{"formula": "amorphous Ga-Zn mixed oxide with a molar Ga-to-Zn ratio of 1:5", "case": "O atom (bonded to 1 Ga and 3 Zn; to 1 Ga and 2 Zn without the defect; 2.50 Å from the defect) at an O vacancy holding two H (charge +2; as one H on metal and a hydroxyl; the missing O was bonded to 1 Ga and 3 Zn; nearest metals Ga at 1.7 Å, Zn at 2.1 Å, Zn at 2.1 Å, Zn at 2.3 Å and Zn at 3.4 Å)", "xc": "LAK on r2SCAN geometries", "remark": "such values missed their lab check; a learned potential made the glass", "¹⁷O QCC (C_Q) [MHz]": -3.18}
{"formula": "amorphous InGaZnO4 of low density (5.24 g/cm³)", "case": "O atom (bonded to 2 In, 1 Ga and 1 Zn; 2.89 Å from the defect) at an O vacancy with one H 2.8 Å away (charge -1; as H on metal; the missing O was bonded to 2 Ga and 2 Zn; the metals nearest to the vacant site are Ga at 1.5 Å, Ga at 1.6 Å, Zn at 2.5 Å, Zn at 2.8 Å and Ga at 3.6 Å)", "xc": "LAK on r2SCAN geometries", "remark": "such values missed their lab check; a learned potential made the glass; metals trap two of the electrons, and in HSE06 such forms are almost never as stable as charge +1", "¹⁷O QCC (C_Q) [MHz]": -1.91}
{"formula": "amorphous Ga-Zn oxide (Ga:Zn = 2:1)", "case": "O atom (bonded to 1 Ga and 3 Zn at 1.87 to 2.22 Å), defect-free, quenched sample 7", "xc": "r2SCAN with semicore states", "remark": "such values missed their lab check; a learned potential made the glass; the sign means little, as η is near 1", "¹⁷O QCC (C_Q) [MHz]": -2.46}
{"formula": "amorphous In-Zn mixed oxide with a molar In-to-Zn ratio of 2:1", "case": "O atom (bonded to 3 In and 1 Zn; 3.88 Å from the defect) at interstitial H (charge -1; as H on metal; nearest metals In at 1.8 Å, In at 1.9 Å, In at 3.0 Å, In at 3.4 Å and Zn at 3.7 Å)", "xc": "HSE06 on r2SCAN geometries", "remark": "such values missed their lab check; a learned potential made the glass; usually not the lowest form at this charge; includes a lasting rearrangement of the glass", "¹⁷O QCC (C_Q) [MHz]": 3.69}
{"formula": "amorphous Ga-Zn oxide (Ga:Zn = 1:1)", "case": "O atom (bonded to 2 Ga and 2 Zn at 1.87 to 2.21 Å), defect-free, quenched sample 8", "xc": "r2SCAN with semicore states", "remark": "such values missed their lab check; a learned potential made the glass; the sign means little, as η is near 1", "¹⁷O QCC (C_Q) [MHz]": -2.10}
{"formula": "amorphous In-Ga mixed oxide with a molar In-to-Ga ratio of 2:1", "case": "O atom (bonded to 3 In and 1 Ga; 2.47 Å from the defect) at an O vacancy with one H 2.6 Å away (charge -1; as H on metal; the missing O was bonded to 2 In and 1 Ga; the metals nearest to the vacant site are In at 1.4 Å, In at 1.9 Å, Ga at 2.2 Å, In at 3.4 Å and In at 3.4 Å)", "xc": "LAK on r2SCAN geometries", "remark": "such values missed their lab check; a learned potential made the glass; metals trap two of the electrons, and in HSE06 such forms are almost never as stable as charge +1; the sign means little, as η is near 1", "¹⁷O QCC (C_Q) [MHz]": 1.49}
{"formula": "amorphous In-Ga mixed oxide with a molar In-to-Ga ratio of 1:1", "case": "O atom (bonded to 1 In and 2 Ga; 3.49 Å from the defect) at an O vacancy (charge +2; the missing O was bonded to 1 In and 2 Ga; nearest metals In at 2.2 Å, Ga at 2.4 Å, Ga at 2.8 Å, In at 2.9 Å and In at 3.4 Å)", "xc": "DFT-r2SCAN", "remark": "such values missed their lab check; a learned potential made the glass; includes a lasting rearrangement of the glass", "¹⁷O QCC (C_Q) [MHz]": 4.94, "EFG tensor asymmetry": 0.35}
{"formula": "amorphous In-Ga mixed oxide with a molar In-to-Ga ratio of 1:5", "case": "O atom (bonded to 1 In and 2 Ga at 1.83 to 2.16 Å), pristine, quenched model 4", "xc": "LAK on r2SCAN geometries", "remark": "such values missed their lab check; a learned potential made the glass; the sign means little, as η is near 1", "¹⁷O QCC (C_Q) [MHz]": -3.27}
{"formula": "amorphous In-Zn oxide (In:Zn = 1:1)", "case": "O atom (bonded to 2 In and 2 Zn; 2.88 Å from the defect) at interstitial H (charge -1; as H on metal; nearest metals In at 1.9 Å, Zn at 2.0 Å, In at 2.2 Å, In at 3.0 Å and In at 3.4 Å)", "xc": "DFT-r2SCAN", "remark": "such values missed their lab check; a learned potential made the glass; usually not the lowest form at this charge; includes a lasting rearrangement of the glass; the sign means little, as η is near 1", "¹⁷O QCC (C_Q) [MHz]": -3.17, "EFG tensor asymmetry": 0.95}
{"formula": "amorphous InGaZnO_x (In/Ga/Zn molar ratio 1/1/4)", "case": "O atom (bonded to 1 In, 1 Ga and 2 Zn; 3.67 Å from the defect) at interstitial H (charge -1; as a hydroxyl; nearest metals Ga at 2.4 Å, Ga at 2.6 Å, Ga at 2.6 Å, Zn at 2.7 Å and Zn at 2.8 Å)", "xc": "LAK on r2SCAN geometries", "remark": "such values missed their lab check; a learned potential made the glass; it may ionize in a larger cell; metals trap two of the electrons, and in HSE06 such forms are almost never as stable as charge +1; includes a lasting rearrangement of the glass", "¹⁷O QCC (C_Q) [MHz]": 1.70}
{"formula": "amorphous InGaZnO_x (In/Ga/Zn molar ratio 3/1/1)", "case": "O atom (bonded to 3 In and 1 Zn; 3.93 Å from the defect) at interstitial H (charge +1; as a hydroxyl; nearest metals In at 2.6 Å, Ga at 2.7 Å, In at 2.7 Å, In at 2.8 Å and In at 2.8 Å)", "xc": "LAK on r2SCAN geometries", "remark": "such values missed their lab check; a learned potential made the glass", "¹⁷O QCC (C_Q) [MHz]": -1.22}
{"formula": "amorphous Ga-Zn mixed oxide with a molar Ga-to-Zn ratio of 5:1", "case": "O atom (bonded to 3 Ga; 3.49 Å from the defect) at interstitial H (charge -1; as a hydroxyl; nearest metals Zn at 2.5 Å, Ga at 2.5 Å, Ga at 2.5 Å, Ga at 2.6 Å and Ga at 2.8 Å)", "xc": "HSE06 on r2SCAN geometries", "remark": "such values missed their lab check; a learned potential made the glass; metals trap two of the electrons; includes a lasting rearrangement of the glass", "¹⁷O QCC (C_Q) [MHz]": 4.47}